Relaxed structures from a DFT study of interstitial H in amorphous In-Sn-Zn oxide (In:Sn:Zn = 4:1:1)

They can include metastable forms and reference structures, such as a clean host or a free molecule. Learned potentials proposed many of the starting structures, and made any amorphous part.

A periodic cell (HIn40O90Sn10Zn10, charge +1), relaxed in r2SCAN:
151
Lattice="12.5152 0 0 0 12.5152 0 0 0 12.5152" pbc="T T T"
In 3.253 3.327 0.05
H 5.329 5.128 0.009
O 6.861 7.366 0.236
Sn 6.82 9.403 0.204
Sn 9.5 11.267 0.546
Zn 4.129 7.215 0.604
O 7.615 1.998 0.719
O 4.809 9.322 0.748
O 5.097 2.676 0.808
In 6.155 0.519 0.935
In 12.193 3.017 0.946
O 1.867 7.505 0.853
In 10.625 8.513 0.911
In 3.234 10.811 0.924
Zn 9.492 4.865 0.96
O 10.629 0.332 1.066
O 10.16 3.119 1.128
O 3.592 5.3 1.069
O 7.429 11.257 1.107
O 1.792 3.318 1.549
O 7.538 4.953 1.478
In 1.319 5.448 1.523
O 1.232 11.193 1.596
O 9.496 6.829 1.713
O 4.418 12.304 1.734
In 6.522 3.299 2.229
Sn 7.36 6.812 2.226
O 7.109 8.881 2.322
O 9.825 10.118 2.334
O 5.234 6.941 2.427
O 11.959 4.965 2.524
O 11.974 8.218 2.542
O 3.023 9.692 2.822
O 12.297 2.101 2.927
In 1.521 8.232 2.96
In 5.016 9.012 3.046
In 10.855 0.585 3.112
O 6.33 1.374 3.157
In 4.143 5.295 3.248
In 7.844 10.65 3.282
O 2.082 6.265 3.393
In 10.833 6.555 3.408
O 8.879 12.467 3.443
In 1.855 2.418 3.473
In 1.565 11.303 3.626
O 3.737 3.222 3.728
In 4.64 0.231 3.774
O 6.066 4.381 3.946
O 5.699 10.902 3.94
O 2.563 0.519 3.999
O 7.973 6.573 4.146
In 11.184 9.791 4.12
O 12.029 11.713 4.134
In 7.947 1.484 4.406
In 11.507 3.558 4.352
O 0.871 9.515 4.568
O 10.409 8.076 4.805
O 1.044 3.716 4.943
O 4.811 8.328 4.997
O 10.783 1.505 5.072
O 8.814 3.257 5.059
O 10.936 5.379 5.066
O 7.853 9.829 5.189
Zn 1.785 5.557 5.304
O 3.845 5.398 5.44
In 7.496 4.922 5.459
O 4.778 1.105 5.714
In 4.522 3.341 5.69
In 8.565 7.949 5.672
O 3.302 11.068 5.942
In 5.313 10.093 6.022
O 2.259 7.498 6.12
O 8.177 0.713 6.322
O 10.462 10.592 6.257
In 11.866 12.283 6.299
O 0.956 1.056 6.373
In 1.945 9.582 6.431
O 6.395 3.437 6.619
Sn 4.371 7.042 6.551
In 2.926 0.525 6.698
Sn 9.743 2.134 6.727
O 6.329 6.392 6.718
Zn 6.214 0.651 6.945
O 11.24 3.476 6.919
O 8.941 6.142 6.899
In 8.443 11.06 6.852
In 0.817 3.072 7.013
O 3.006 2.74 7.111
O 0.82 5.288 7.18
In 11.093 5.658 7.166
O 6.385 11.295 7.201
O 0.479 10.817 7.438
O 11.965 7.61 7.623
O 4.795 8.735 7.599
Zn 11.406 9.454 7.624
O 8.099 8.73 7.735
O 10.688 0.669 7.79
Sn 1.427 7.055 7.999
O 8.691 2.89 8.194
O 3.371 6.338 8.229
Sn 7.556 6.81 8.304
O 1.999 8.936 8.469
Sn 6.694 3.251 8.62
O 5.971 1.309 8.722
O 2.791 0.421 8.868
O 8.466 11.56 8.974
O 4.901 3.966 9.066
In 3.159 2.78 9.227
O 0.945 2.898 9.187
O 7.628 4.999 9.286
In 1.623 10.9 9.341
O 11.101 5.106 9.396
O 10.571 10.04 9.374
O 5.986 7.059 9.691
In 4.83 8.909 9.676
In 10.406 12.318 9.674
In 8.524 9.5 9.805
O 3.782 10.667 9.765
In 9.529 3.7 9.96
In 4.257 5.723 10.021
O 1.036 6.616 9.952
O 8.787 7.383 9.98
In 7.301 0.384 10.108
O 12.48 12.144 10.24
Zn 0.02 1.647 10.346
In 0.549 4.626 10.323
O 7.533 2.55 10.466
Sn 3.945 12.511 10.547
O 10.551 1.972 10.592
Zn 10.516 6.531 10.649
O 6.584 9.668 10.721
O 2.712 4.407 10.761
Zn 11.651 9.526 10.814
O 3.787 1.932 11.016
O 1.077 9.678 11.044
O 3.578 7.561 11.142
In 7.444 6.131 11.208
Sn 1.503 7.817 11.435
O 5.761 12.426 11.423
O 9.013 12.407 11.424
O 9.289 5.154 11.549
O 5.68 4.918 11.639
O 11.659 7.72 11.705
O 2.533 11.889 11.816
Zn 6.366 2.988 11.869
O 0.526 1.592 12.211
O 8.876 9.441 12.217
O 0.173 4.799 12.325
In 0.362 12.037 12.437
Zn 9.484 1.729 12.46
O 11.307 10.481 12.489

A periodic cell (HIn40O90Sn10Zn10, charge +1), relaxed in HSE06:
151
Lattice="12.5152 0 0 0 12.5152 0 0 0 12.5152" pbc="T T T"
In 3.276 3.346 0.045
H 5.359 5.151 0.016
Sn 6.842 9.389 0.221
O 6.904 7.36 0.251
Sn 9.497 11.263 0.538
Zn 4.124 7.221 0.614
O 7.609 2.001 0.725
O 5.108 2.686 0.784
O 1.857 7.491 0.824
O 4.835 9.313 0.753
In 6.168 0.52 0.913
In 12.215 2.992 0.942
Zn 9.467 4.863 0.94
In 10.61 8.51 0.924
In 3.279 10.805 0.96
O 10.522 0.345 1.117
O 10.195 3.144 1.083
O 3.598 5.304 1.089
O 7.433 11.252 1.101
O 1.812 3.296 1.534
O 7.537 4.943 1.521
In 1.339 5.432 1.52
O 1.255 11.147 1.58
O 9.503 6.82 1.748
O 4.467 12.294 1.743
In 6.49 3.299 2.237
Sn 7.369 6.806 2.24
O 7.112 8.877 2.33
O 9.831 10.117 2.335
O 5.245 6.944 2.439
O 12.005 4.969 2.543
O 11.978 8.217 2.532
O 3.044 9.665 2.818
O 12.307 2.091 2.921
In 1.519 8.241 2.927
In 10.835 0.592 3.13
In 5.033 8.999 3.073
O 6.327 1.389 3.173
In 4.145 5.313 3.266
In 7.848 10.648 3.279
O 2.087 6.284 3.381
In 10.872 6.55 3.407
In 1.867 2.411 3.459
O 8.872 12.455 3.502
In 1.533 11.313 3.598
In 4.653 0.216 3.781
O 3.717 3.249 3.752
O 2.57 0.501 3.94
O 6.048 4.389 3.938
O 5.699 10.888 3.961
In 11.171 9.793 4.117
O 12.011 11.718 4.138
O 7.928 6.587 4.167
In 11.552 3.563 4.335
In 7.941 1.489 4.414
O 0.873 9.529 4.535
O 10.427 8.067 4.792
O 1.063 3.694 4.952
O 4.806 8.338 5.025
O 10.778 1.557 5.055
O 8.762 3.257 5.088
O 10.936 5.357 5.054
O 7.925 9.832 5.17
Zn 1.793 5.556 5.299
In 7.458 4.927 5.458
O 3.846 5.411 5.451
O 4.745 1.099 5.717
In 4.489 3.343 5.706
In 8.586 7.95 5.661
O 3.282 11.064 5.982
O 2.256 7.503 6.129
In 5.265 10.099 6.05
O 8.18 0.733 6.324
O 10.469 10.601 6.26
In 11.866 12.286 6.306
O 0.957 1.054 6.384
In 1.917 9.576 6.406
O 6.351 3.461 6.63
Sn 4.365 7.05 6.567
In 2.916 0.52 6.722
Sn 9.739 2.157 6.717
O 6.309 6.384 6.734
In 8.448 11.087 6.818
Zn 6.208 0.659 6.938
O 11.245 3.478 6.939
O 8.938 6.156 6.89
In 0.813 3.07 7.026
O 2.998 2.735 7.143
O 6.397 11.299 7.147
O 0.82 5.289 7.175
In 11.091 5.651 7.153
O 0.474 10.814 7.419
O 11.962 7.595 7.614
O 4.79 8.732 7.621
Zn 11.4 9.45 7.632
O 8.083 8.717 7.722
O 10.671 0.672 7.768
Sn 1.419 7.053 7.993
O 8.694 2.928 8.176
O 3.362 6.341 8.23
Sn 7.552 6.811 8.287
O 1.97 8.935 8.44
Sn 6.699 3.263 8.616
O 6.01 1.325 8.71
O 2.793 0.377 8.87
O 8.459 11.564 8.953
O 4.91 3.947 9.111
In 3.154 2.796 9.247
O 0.947 2.912 9.209
O 7.612 5.014 9.269
In 1.625 10.882 9.31
O 11.104 5.104 9.409
O 10.555 10.037 9.379
O 5.983 7.063 9.686
In 4.85 8.917 9.691
In 10.405 12.314 9.656
In 8.508 9.507 9.765
O 3.779 10.651 9.788
In 9.534 3.697 9.952
In 4.266 5.727 10.008
O 1.037 6.628 9.954
O 8.77 7.397 9.962
In 7.316 0.401 10.098
O 12.488 12.126 10.209
In 0.554 4.643 10.328
Zn 0.011 1.635 10.354
O 7.551 2.56 10.453
O 10.54 1.961 10.561
Zn 10.495 6.537 10.642
Sn 3.927 12.498 10.557
O 6.603 9.653 10.742
O 2.73 4.426 10.765
Zn 11.624 9.519 10.834
O 3.691 1.904 11.022
O 1.063 9.669 11.015
O 3.584 7.568 11.136
In 7.439 6.162 11.183
Sn 1.53 7.831 11.417
O 9.018 12.385 11.402
O 5.755 12.47 11.394
O 9.257 5.156 11.528
O 5.699 4.941 11.648
O 11.622 7.725 11.717
Zn 6.426 3.029 11.883
O 2.567 11.851 11.851
O 0.466 1.522 12.228
O 8.888 9.437 12.245
O 0.213 4.761 12.329
In 0.418 11.977 12.397
Zn 9.492 1.724 12.468
O 11.311 10.511 12.495

A periodic cell (HIn40O90Sn10Zn10, charge +1), relaxed in r2SCAN:
151
Lattice="12.5152 0 0 0 12.5152 0 0 0 12.5152" pbc="T T T"
In 3.104 3.447 0.065
O 6.752 7.364 0.186
Sn 6.815 9.439 0.154
Zn 4.725 6.528 0.371
O 7.227 2.158 0.484
Sn 9.541 11.284 0.567
O 4.904 9.592 0.778
In 12.074 2.859 0.881
O 1.446 7.451 0.883
In 10.669 8.531 0.929
In 3.233 10.901 0.905
In 6.169 0.458 0.958
O 10.022 2.988 1.042
Zn 9.704 4.89 1.01
O 10.782 0.284 1.071
O 3.333 5.337 1.114
O 7.474 11.294 1.128
O 4.698 2.825 1.351
O 7.686 4.989 1.483
In 1.042 5.438 1.539
O 1.627 3.326 1.582
O 1.27 11.32 1.609
O 9.464 6.942 1.691
O 4.354 12.454 1.714
In 6.605 3.381 2.144
H 4.232 2.8 2.241
Sn 7.411 6.832 2.201
O 7.116 8.871 2.296
O 9.834 10.152 2.345
O 11.553 4.993 2.396
O 5.287 6.838 2.379
O 11.905 8.255 2.654
O 2.984 9.663 2.743
O 12.165 2.157 2.946
In 1.482 8.21 2.949
In 4.984 8.973 2.913
In 10.869 0.53 3.139
O 6.387 1.418 3.108
In 4.019 5.316 3.212
In 7.845 10.646 3.271
O 1.914 6.22 3.415
O 8.871 12.491 3.4
In 1.737 2.398 3.491
In 10.653 6.625 3.486
O 3.648 3.213 3.696
In 1.614 11.278 3.65
In 4.653 0.276 3.755
O 6.04 4.347 3.931
O 5.676 10.919 3.856
O 2.556 0.538 4.016
O 8.106 6.535 4.111
In 11.218 9.782 4.168
O 12.074 11.695 4.168
In 7.98 1.518 4.396
In 11.374 3.588 4.402
O 0.925 9.509 4.61
O 0.966 3.714 4.93
O 10.328 8.145 4.896
O 4.809 8.321 4.896
O 8.931 3.297 4.974
O 10.798 1.417 5.122
O 11.197 5.513 5.1
O 7.783 9.84 5.195
Zn 1.676 5.58 5.318
In 7.515 4.914 5.414
O 3.814 5.41 5.391
In 4.545 3.372 5.633
O 4.821 1.141 5.68
In 8.471 7.949 5.705
In 5.363 10.097 5.913
O 3.334 11.106 5.943
O 2.274 7.508 6.153
O 8.194 0.724 6.311
O 10.481 10.605 6.31
In 11.917 12.259 6.338
O 0.993 1.045 6.434
Sn 4.379 7.052 6.491
In 2.017 9.594 6.484
O 6.438 3.447 6.57
O 6.379 6.461 6.639
In 2.978 0.568 6.704
Sn 9.796 2.079 6.752
Zn 6.228 0.623 6.912
O 11.246 3.483 6.854
O 8.955 6.126 6.899
In 8.454 11.035 6.882
In 0.834 3.082 6.999
O 3.035 2.783 7.064
O 0.849 5.287 7.238
In 11.116 5.693 7.193
O 6.394 11.275 7.183
O 4.78 8.772 7.499
O 0.539 10.797 7.505
O 12.024 7.624 7.678
Zn 11.432 9.45 7.66
O 10.74 0.649 7.835
O 8.129 8.731 7.755
O 8.736 2.917 8.149
Sn 1.48 7.052 8.05
O 3.432 6.333 8.217
Sn 7.571 6.793 8.317
O 2.097 8.917 8.536
Sn 6.744 3.221 8.563
O 6.006 1.288 8.687
O 2.949 0.637 8.926
O 4.946 3.917 9.031
O 8.503 11.546 9.007
In 3.19 2.795 9.227
O 0.956 2.905 9.166
O 7.625 4.973 9.268
O 11.086 5.117 9.375
O 10.608 10.019 9.42
In 1.65 10.836 9.452
O 5.983 7.077 9.614
In 4.859 8.945 9.583
O 3.812 10.739 9.7
In 10.44 12.278 9.702
In 8.56 9.459 9.843
In 9.539 3.693 9.949
In 4.341 5.685 9.989
O 1.086 6.635 10.022
O 8.728 7.335 10.012
In 7.319 0.378 10.09
Zn 0.046 1.629 10.293
In 0.518 4.641 10.298
O 0.004 12.117 10.253
O 7.537 2.538 10.426
O 10.577 1.954 10.538
Sn 4.018 0.062 10.56
O 2.693 4.387 10.708
Zn 10.447 6.502 10.672
O 6.585 9.677 10.664
Zn 11.711 9.403 10.828
O 1.14 9.598 11.13
O 4.131 2.075 11.151
O 3.733 7.505 11.21
In 7.406 5.986 11.252
O 5.808 12.371 11.427
Sn 1.743 7.774 11.497
O 9.004 12.48 11.483
Zn 5.997 3.008 11.575
O 9.295 5.094 11.574
O 5.571 4.964 11.692
O 11.494 7.686 11.714
O 2.55 11.935 11.743
O 0.609 1.593 12.148
O 8.844 9.498 12.194
Zn 9.287 1.784 12.31
O 0.049 4.659 12.288
O 11.314 10.458 12.459
In 0.309 12.059 12.464

A periodic cell (HIn40O90Sn10Zn10, charge +1), relaxed in HSE06:
151
Lattice="12.5152 0 0 0 12.5152 0 0 0 12.5152" pbc="T T T"
In 3.161 3.478 0.057
O 6.774 7.353 0.203
Sn 6.824 9.416 0.171
Zn 4.765 6.526 0.386
O 7.211 2.163 0.504
Sn 9.513 11.268 0.546
O 1.505 7.461 0.839
O 4.924 9.579 0.796
In 6.19 0.451 0.933
In 12.123 2.942 0.929
Zn 9.537 4.895 0.93
In 10.613 8.52 0.945
In 3.28 10.901 0.938
O 10.079 3.087 1
O 10.506 0.363 1.133
O 3.381 5.338 1.139
O 7.471 11.282 1.127
O 4.684 2.826 1.383
O 7.618 4.987 1.529
In 1.159 5.449 1.536
O 1.689 3.299 1.56
O 1.28 11.265 1.572
O 9.485 6.867 1.743
O 4.409 12.436 1.727
In 6.579 3.353 2.17
Sn 7.409 6.827 2.245
H 4.21 2.826 2.261
O 7.13 8.863 2.296
O 9.834 10.129 2.327
O 5.298 6.86 2.403
O 11.791 4.966 2.49
O 11.934 8.257 2.606
O 3.01 9.672 2.75
O 12.195 2.12 2.941
In 1.505 8.235 2.899
In 4.999 8.973 2.944
O 6.391 1.403 3.13
In 10.821 0.547 3.16
In 4.065 5.332 3.247
In 7.845 10.633 3.276
O 1.981 6.271 3.411
In 1.762 2.395 3.476
In 10.796 6.583 3.45
O 8.864 12.439 3.542
In 1.569 11.299 3.604
O 3.641 3.237 3.723
In 4.665 0.252 3.763
O 6.024 4.345 3.934
O 5.678 10.896 3.886
O 2.562 0.518 3.962
In 11.213 9.779 4.135
O 12.041 11.699 4.147
O 8.007 6.56 4.158
In 7.943 1.496 4.442
In 11.451 3.566 4.397
O 0.925 9.529 4.561
O 10.39 8.104 4.836
O 1 3.695 4.946
O 4.787 8.33 4.928
O 8.861 3.262 5.027
O 10.812 1.47 5.114
O 11.042 5.43 5.1
O 7.855 9.819 5.176
Zn 1.731 5.57 5.312
In 7.486 4.913 5.422
O 3.823 5.416 5.414
O 4.794 1.127 5.683
In 4.52 3.366 5.655
In 8.553 7.947 5.684
In 5.32 10.09 5.944
O 3.324 11.101 6.004
O 2.267 7.514 6.158
O 8.2 0.729 6.346
O 10.486 10.598 6.294
In 11.908 12.262 6.329
O 0.995 1.034 6.448
In 1.984 9.588 6.442
Sn 4.37 7.058 6.518
O 6.4 3.447 6.574
In 2.973 0.564 6.728
Sn 9.788 2.103 6.744
O 6.33 6.417 6.675
In 8.458 11.05 6.84
Zn 6.218 0.62 6.922
O 11.265 3.469 6.897
O 8.944 6.146 6.895
In 0.84 3.074 7.021
O 3.024 2.775 7.087
O 6.405 11.27 7.13
O 0.838 5.291 7.217
In 11.103 5.663 7.189
O 4.786 8.761 7.537
O 0.524 10.79 7.469
O 12.002 7.6 7.662
O 8.121 8.726 7.725
Zn 11.418 9.442 7.657
O 10.722 0.646 7.808
Sn 1.455 7.05 8.034
O 8.732 2.945 8.139
O 3.403 6.339 8.218
Sn 7.549 6.807 8.281
O 2.054 8.916 8.494
Sn 6.738 3.235 8.553
O 6.035 1.299 8.684
O 2.989 0.648 8.935
O 4.941 3.912 9.039
O 8.488 11.542 8.977
In 3.196 2.795 9.247
O 0.965 2.919 9.198
O 7.597 4.995 9.228
O 11.084 5.109 9.394
O 10.595 10.02 9.422
In 1.633 10.808 9.395
O 5.977 7.081 9.61
In 4.862 8.954 9.608
O 3.775 10.729 9.733
In 10.44 12.258 9.668
In 8.533 9.475 9.796
In 9.514 3.69 9.948
In 4.336 5.687 9.966
O 1.081 6.659 10.019
O 8.699 7.364 9.974
In 7.348 0.411 10.084
O 0.031 12.112 10.199
Zn 0.012 1.642 10.308
In 0.528 4.665 10.305
O 7.532 2.564 10.405
O 10.546 1.944 10.508
Sn 4.017 0.06 10.569
Zn 10.406 6.521 10.641
O 2.709 4.403 10.71
O 6.59 9.656 10.687
Zn 11.675 9.417 10.867
O 1.123 9.605 11.1
O 4.125 2.074 11.16
In 7.357 6.041 11.181
O 3.744 7.534 11.173
O 5.818 12.389 11.395
O 9.017 12.44 11.432
O 9.218 5.123 11.517
Sn 1.776 7.804 11.463
Zn 6.032 3.028 11.584
O 5.561 4.984 11.673
O 11.409 7.709 11.731
O 2.595 11.957 11.799
O 0.458 1.539 12.189
O 8.845 9.481 12.214
O 0.143 4.681 12.299
Zn 9.466 1.714 12.351
In 0.404 12.006 12.388
O 11.317 10.537 12.467

A periodic cell (HIn40O90Sn10Zn10, charge +1), relaxed in r2SCAN:
151
Lattice="12.5152 0 0 0 12.5152 0 0 0 12.5152" pbc="T T T"
In 3.236 3.145 0.197
O 6.805 7.416 0.204
Sn 6.809 9.478 0.173
Zn 4.772 6.487 0.378
Sn 9.509 11.293 0.548
O 7.62 2.066 0.703
O 5.145 2.698 0.805
O 1.585 7.438 0.829
O 4.899 9.595 0.791
In 6.16 0.592 0.908
In 12.166 2.913 0.937
In 10.611 8.527 0.917
Zn 9.539 4.888 0.952
In 3.257 10.925 0.967
O 10.626 0.354 1.095
O 10.154 3.126 1.122
O 3.432 5.195 1.104
O 7.446 11.324 1.11
O 7.575 4.969 1.476
In 1.215 5.415 1.539
O 1.714 3.25 1.601
O 1.26 11.324 1.647
O 4.344 0.015 1.702
O 9.488 6.847 1.706
In 6.567 3.327 2.241
Sn 7.405 6.827 2.214
O 7.12 8.874 2.31
O 9.821 10.133 2.323
O 5.282 6.836 2.358
O 11.859 4.972 2.529
O 11.926 8.246 2.579
O 2.994 9.676 2.764
In 1.498 8.215 2.888
In 4.984 8.956 2.913
O 12.248 2.095 2.964
In 10.862 0.54 3.15
O 6.378 1.4 3.157
In 4.079 5.279 3.232
In 7.809 10.663 3.259
O 2.029 6.253 3.397
In 10.787 6.576 3.441
In 1.806 2.397 3.53
O 8.891 12.439 3.499
In 4.653 0.296 3.742
O 3.712 3.189 3.703
In 1.611 11.265 3.684
O 5.648 10.916 3.843
O 6.044 4.359 3.974
O 2.557 0.523 4.102
O 8.031 6.55 4.126
In 11.203 9.78 4.119
O 12.057 11.694 4.177
In 7.972 1.478 4.434
In 11.45 3.565 4.351
O 0.887 9.468 4.566
O 10.384 8.099 4.839
O 4.79 8.302 4.889
O 0.996 3.728 4.958
O 10.771 1.488 5.107
O 8.838 3.267 5.071
O 10.987 5.404 5.097
O 7.77 9.838 5.175
Zn 1.748 5.566 5.307
O 3.826 5.389 5.415
In 7.504 4.927 5.454
In 4.556 3.341 5.638
In 8.52 7.969 5.647
O 4.817 1.104 5.699
In 5.327 10.091 5.89
O 3.268 11.037 5.861
O 2.246 7.463 6.144
O 10.438 10.586 6.283
In 11.853 12.259 6.327
O 8.166 0.712 6.354
O 0.922 1.053 6.445
In 1.957 9.542 6.438
Sn 4.368 7.049 6.489
In 2.909 0.509 6.576
O 6.395 3.478 6.637
O 6.351 6.457 6.65
Sn 9.748 2.119 6.763
O 8.95 6.154 6.879
In 8.414 11.038 6.869
Zn 6.202 0.615 6.969
O 2.996 2.73 7.01
In 0.801 3.082 7.022
O 11.225 3.48 6.97
O 0.818 5.276 7.242
In 11.092 5.674 7.181
O 6.344 11.256 7.18
O 0.491 10.779 7.437
O 4.739 8.776 7.489
Zn 11.386 9.437 7.634
O 11.985 7.604 7.674
O 8.137 8.766 7.713
O 10.702 0.666 7.821
Sn 1.45 7.034 8.046
O 8.678 2.838 8.235
O 3.413 6.327 8.216
Sn 7.58 6.835 8.263
O 2.034 8.911 8.498
Sn 6.686 3.247 8.624
O 5.959 1.31 8.732
O 2.88 0.436 8.799
O 8.459 11.585 8.989
In 3.197 2.619 9.099
O 4.842 3.886 9.069
O 1.045 2.966 9.235
O 7.586 5.015 9.227
In 1.605 10.869 9.343
O 11.054 5.121 9.393
O 10.588 10.055 9.395
O 6.013 7.143 9.573
In 4.882 8.965 9.57
In 10.425 12.312 9.693
In 8.537 9.523 9.814
O 3.759 10.664 9.751
In 4.414 5.717 9.934
In 9.505 3.678 9.984
O 1.1 6.627 10.031
O 8.751 7.395 9.956
In 7.31 0.43 10.133
O 0.007 12.157 10.208
Zn 0.073 1.657 10.344
In 0.44 4.666 10.316
O 7.485 2.607 10.498
Sn 3.938 12.507 10.541
O 10.608 1.995 10.593
Zn 10.438 6.537 10.645
O 6.585 9.717 10.678
Zn 11.655 9.431 10.823
O 3.638 1.938 11.014
O 2.736 4.57 11.007
O 1.081 9.644 11.058
In 7.424 6.149 11.178
O 3.743 7.507 11.17
Sn 1.766 7.862 11.442
O 5.741 12.461 11.416
O 9.026 12.46 11.431
O 9.244 5.139 11.537
O 5.642 5.116 11.627
H 2.665 5.25 11.695
O 11.466 7.713 11.708
O 2.524 11.862 11.788
Zn 6.373 3.271 11.899
O 0.572 1.551 12.206
O 8.847 9.494 12.198
O 0.136 4.689 12.321
In 0.373 12.005 12.424
Zn 9.46 1.744 12.481
O 11.309 10.51 12.459

A periodic cell (HIn40O90Sn10Zn10, charge +1), relaxed in HSE06:
151
Lattice="12.5152 0 0 0 12.5152 0 0 0 12.5152" pbc="T T T"
In 3.266 3.172 0.186
O 6.833 7.408 0.223
Sn 6.823 9.464 0.193
Zn 4.813 6.461 0.403
Sn 9.502 11.292 0.544
O 7.613 2.069 0.716
O 5.156 2.704 0.792
O 1.596 7.421 0.789
O 4.924 9.591 0.811
In 6.171 0.591 0.893
In 12.192 2.905 0.935
Zn 9.488 4.884 0.926
In 10.575 8.521 0.936
In 3.295 10.921 0.993
O 10.519 0.368 1.149
O 10.191 3.159 1.066
O 3.455 5.192 1.125
O 7.448 11.321 1.112
O 7.559 4.963 1.52
In 1.251 5.405 1.532
O 1.741 3.226 1.581
O 1.28 11.284 1.625
O 4.388 12.513 1.717
O 9.49 6.829 1.751
Sn 7.411 6.823 2.242
In 6.537 3.32 2.256
O 7.127 8.868 2.319
O 9.825 10.127 2.321
O 5.294 6.843 2.378
O 11.93 4.973 2.551
O 11.938 8.245 2.559
In 1.505 8.225 2.846
O 3.011 9.661 2.762
In 4.998 8.954 2.938
O 12.263 2.081 2.952
In 10.842 0.55 3.17
O 6.375 1.407 3.176
In 4.088 5.295 3.254
In 7.816 10.659 3.263
O 2.043 6.277 3.382
In 10.845 6.563 3.433
In 1.822 2.388 3.511
O 8.885 12.425 3.557
O 3.696 3.216 3.724
In 1.578 11.278 3.651
In 4.667 0.275 3.754
O 5.654 10.903 3.871
O 6.026 4.362 3.972
O 2.562 0.504 4.064
In 11.201 9.776 4.105
O 7.974 6.566 4.16
O 12.036 11.696 4.18
In 11.5 3.562 4.335
In 7.961 1.474 4.449
O 0.892 9.484 4.531
O 10.41 8.084 4.814
O 4.785 8.315 4.915
O 1.016 3.706 4.959
O 10.768 1.542 5.089
O 8.777 3.257 5.108
O 10.953 5.369 5.079
O 7.836 9.835 5.162
Zn 1.763 5.565 5.298
O 3.828 5.406 5.423
In 7.469 4.93 5.459
In 8.558 7.97 5.641
O 4.792 1.101 5.701
In 4.528 3.345 5.651
In 5.29 10.093 5.919
O 3.26 11.037 5.909
O 2.245 7.473 6.148
O 10.446 10.587 6.289
In 11.853 12.257 6.335
O 8.174 0.722 6.361
In 1.933 9.54 6.412
O 0.924 1.046 6.457
Sn 4.362 7.058 6.505
In 2.905 0.509 6.593
O 6.348 3.5 6.65
O 6.326 6.442 6.671
Sn 9.743 2.141 6.754
In 8.422 11.053 6.845
O 8.946 6.171 6.878
Zn 6.201 0.621 6.966
O 2.986 2.732 7.027
In 0.802 3.08 7.027
O 11.235 3.479 6.988
O 6.361 11.261 7.135
O 0.815 5.28 7.22
In 11.087 5.662 7.164
O 0.488 10.773 7.424
O 4.744 8.769 7.516
Zn 11.378 9.43 7.647
O 11.979 7.586 7.66
O 8.129 8.76 7.703
O 10.682 0.665 7.796
Sn 1.442 7.029 8.032
O 8.681 2.888 8.213
O 3.403 6.327 8.215
Sn 7.566 6.843 8.246
O 2.006 8.904 8.468
Sn 6.689 3.261 8.621
O 6.006 1.327 8.722
O 2.921 0.452 8.798
O 8.452 11.586 8.979
In 3.193 2.62 9.111
O 4.844 3.866 9.11
O 7.557 5.034 9.21
O 1.047 2.984 9.25
In 1.596 10.835 9.322
O 11.055 5.117 9.404
O 10.572 10.053 9.406
O 6.008 7.151 9.569
In 4.88 8.972 9.59
In 10.424 12.311 9.678
In 8.517 9.532 9.788
O 3.74 10.665 9.75
In 4.425 5.719 9.92
O 8.729 7.411 9.938
In 9.509 3.671 9.977
O 1.094 6.634 10.023
In 7.322 0.444 10.127
O 0.023 12.138 10.175
Zn 0.064 1.649 10.344
In 0.439 4.682 10.317
O 10.597 1.978 10.547
O 7.503 2.616 10.488
Sn 3.92 12.504 10.548
Zn 10.405 6.539 10.632
O 6.588 9.7 10.701
Zn 11.628 9.428 10.854
O 3.572 1.921 11.027
O 2.768 4.602 11.016
O 1.067 9.62 11.037
In 7.409 6.182 11.149
O 3.746 7.536 11.13
Sn 1.791 7.862 11.416
O 9.028 12.447 11.417
O 5.733 12.496 11.39
O 9.201 5.139 11.512
O 5.655 5.133 11.623
H 2.694 5.27 11.708
O 11.394 7.718 11.729
O 2.555 11.831 11.815
Zn 6.417 3.292 11.909
O 0.499 1.492 12.215
O 8.846 9.498 12.219
O 0.196 4.662 12.319
In 0.418 11.959 12.389
Zn 9.458 1.737 12.501
O 11.308 10.544 12.466
